{"formula": "Na2Tl2B10O17", "sg": "C2/c", "xc": "r2SCAN", "mean atoms-in-molecules (AIM) charge on Na [e]": 0.90, "mean atoms-in-molecules (AIM) charge on Tl [e]": 0.83, "mean atoms-in-molecules (AIM) charge on B [e]": 2.43, "mean atoms-in-molecules (AIM) charge on O [e]": -1.63}
{"formula": "Au1 Hf1 Rh1", "sg": "I4mm", "xc": "r2SCAN", "small-sphere absorption in water over the 400–700 nm range [μm²/μm³]": 8.0, "small-sphere absorption in water over the 700–1350 nm range [μm²/μm³]": 8.0}
{"formula": "Fe5 Pt1", "sg": "Cmmm", "xc": "r2SCAN", "bare intraband plasma frequency ħω_p [eV]": 6.17, "lowest unscreened intraband plasma energy over electric-field directions [eV]": 6.10, "−ε1/ε2 at 633 nm": 0.19, "solar energy absorption of an opaque layer [%]": 35, "luminous transmittance of a 10 nm thick film [%]": 24, "mean imaginary part of the interband dielectric function from 800 to 2500 nm": 31}
{"formula": "KNd2NbO6", "sg": "C2/m", "xc": "r2SCAN", "elastic tensor component C46 [GPa]": -2.1}
{"formula": "Sc5Sb4Se", "sg": "Immm", "xc": "r2SCAN", "3d orbital population per Sc atom (occupied states)": 1.8, "EF-referenced center of mass of the occupied Sc 3d partial DOS [eV]": -2.68, "5s orbital population per Sb atom (occupied states)": 1.6, "EF-referenced center of mass of the occupied Sb 5s partial DOS [eV]": -9.76, "5p orbital population per Sb atom (occupied states)": 4.0, "EF-referenced center of mass of the occupied Sb 5p partial DOS [eV]": -2.87}
{"formula": "La5CoZn2", "sg": "Pbam", "xc": "r2SCAN", "mean atoms-in-molecules (AIM) charge on La [e]": 0.94, "mean atoms-in-molecules (AIM) charge on Co [e]": -1.76, "mean atoms-in-molecules (AIM) charge on Zn [e]": -1.46}
{"formula": "Mn1 Zr2", "sg": "C2/m", "xc": "r2SCAN", "average volume per atom [Å³ per atom]": 21}
{"formula": "La5 S4 Sb1", "sg": "I4/mmm", "xc": "r²SCAN+rVV10", "elastic tensor component C11 [GPa]": 128, "elastic tensor component C12 [GPa]": 79.6, "elastic tensor component C13 [GPa]": 21.5, "elastic tensor component C33 [GPa]": 191, "elastic tensor component C44 [GPa]": 24.4, "elastic tensor component C66 [GPa]": 84.3}
{"formula": "Cr2 Mn1 O8 V1", "sg": "Cmmm", "xc": "r²SCAN+U", "450 nm reflectance [%]": 31, "550 nm reflectance [%]": 22, "633 nm reflectance [%]": 26, "650 nm reflectance [%]": 27}
{"formula": "Fr2 Ga2 O7 Sb2", "sg": "P-3m1", "xc": "HSE06", "calculated Eg (direct) [eV]": 4.77, "calculated band gap in the presence of spin-orbit coupling [eV]": 4.70, "calculated lowest direct energy gap with spin–orbit effects [eV]": 4.75}
{"formula": "Fe2Co", "sg": "C2/m", "xc": "r2SCAN", "3d orbital population per Fe atom (occupied states)": 6.7, "EF-referenced center of mass of the occupied Fe 3d partial DOS [eV]": -2.76, "3d orbital population per Co atom (occupied states)": 7.7, "EF-referenced center of mass of the occupied Co 3d partial DOS [eV]": -2.92}
{"formula": "Ni3 Sc2 Sn2", "sg": "R3m", "xc": "r2SCAN", "formation energy from the elements [eV/atom]": -0.6}